Computed values

With DFT-r2SCAN, we obtain for Na2Tl3RuO6 in C2/m a total DOS at the Fermi energy calculated with SOC of 0.16 per eV per atom.